Cu$_{2}$CoTiSe$_{4}$ (space group I$\bar{4}$2m); vdW-DF-cx; total magnetic moment per atom 0.38 μ_B/atom